{"compound": "Ti2AlC", "space_group": "P63/mmc", "system": "MAX-phase structure, in tension along [2-1-10], other stresses relaxed", "method": "DFT-r2SCAN", "smallest aluminum–aluminum separation at maximum stress between atoms that were neighbours at zero strain [Å]": 3.13, "largest separation of initially neighboring aluminum atoms at the highest stress reached [Å]": 3.67, "shortest Ti–C bond length at peak stress among bonds present in the unstrained crystal [Å]": 2.03, "max. Ti-C interatomic distance at max. stress (zero-strain neighbor list) [Å]": 2.30, "shortest Ti–Al bond length at peak stress among bonds present in the unstrained crystal [Å]": 2.92, "max. Ti-Al interatomic distance at max. stress (zero-strain neighbor list) [Å]": 2.93}